{"formula": "zinc-blende gallium monoarsenide", "sg": "F-43m, No. 216", "case": "+2% biaxial strain parallel to (110)", "xc": "PBE", "calculated band gap [eV]": 0.00, "experiment": "unstrained GaAs (zincblende, F-43m): band gap = 1.43 eV"}
{"formula": "half-Heusler TiCoSb", "sg": "F-43m", "case": "-3% biaxial strain in the (111) plane, other dimensions held", "xc": "PBE", "energy relative to the unstrained cell [meV/atom]": 34.28, "mean in-plane stress, positive in tension [GPa]": -11.41}
{"formula": "GeSb2Te4", "case": "sheet", "xc": "PBE", "remark": "doubtful", "electron affinity [eV]": 4.83}
{"formula": "monoclinic ordered Mg0.5Zn0.5O", "sg": "Cm, No. 8", "case": "3 GPa", "xc": "PBEsol", "volume [Å³/atom]": 11.6}
{"formula": "NbW3O8", "sg": "Cm", "xc": "r2SCAN", "calculated band gap [eV]": 0.00}
{"formula": "TiO2", "sg": "P42/nmc", "case": "on the lattice of ZrO2", "xc": "HSE06", "calculated band gap [eV]": 3.06, "experiment": "unstrained TiO2 (phase not stated): band gap = 3.0 eV (bulk)"}
{"formula": "TiWC2", "sg": "P4/mmm", "xc": "PBEsol", "density of states within about 0.2 eV of the Fermi level [states/eV per atom]": 0.368, "mean Fermi velocity [10⁵ m/s]": 7.129, "shear modulus (Hill average) [GPa]": 233.2, "Young's modulus (Hill average) [GPa]": 569.0, "elastic constant C11 [GPa]": 632.4, "elastic constant C12 [GPa]": 256.0}
{"formula": "LiSc", "sg": "P4/nmm", "case": "P4/nmm order with 50% unlike pairs", "xc": "LDA", "remark": "doubtful: it includes the strain energy of another functional's geometry", "formation energy [eV/atom]": 0.19}
{"formula": "Hf3Se5S", "case": "sheet, +2.4% biaxial strain in its plane", "xc": "PBE", "ionization potential [eV]": 5.88}
{"formula": "orthorhombic Cs2 Li1 S4 V1", "sg": "Fddd, No. 70", "case": "ε_[010] = +1.2%, uniaxial", "xc": "PBEsol", "longest distance from Cs to its first shell of neighbours [Å]": 3.835, "mean transverse strain [%]": -0.321}
{"formula": "hexagonal In1 Mo3 S3", "sg": "P63/m, No. 176", "xc": "r2SCAN", "lowest optical phonon at the zone centre (negative if imaginary) [cm⁻¹]": -101.8}
{"formula": "TiReS4", "sg": "P-6m2", "case": "on the lattice of TiReSe4", "xc": "r2SCAN", "magnetic moment [μB/atom]": 0.06}
{"formula": "CsYTi2O6", "sg": "P4/mmm", "case": "at 2.5 GPa", "xc": "PBE", "change in volume [%]": -1.446}
{"formula": "TaMo5", "sg": "P2/m", "xc": "PBEsol", "volume [Å³/atom]": 15.7}
{"formula": "tetragonal ordered LiZn0.5Cd0.5P", "sg": "P-4m2, No. 115", "case": "ε_[100] = -2%, uniaxial", "xc": "PBE", "volume [Å³/atom]": 17.3}
{"formula": "cubic Li2 O3", "sg": "Pn-3m, No. 224", "xc": "r2SCAN+D3(BJ)", "remark": "doubtful", "density of states within about 0.2 eV of the Fermi level [states/eV per atom]": 0.374}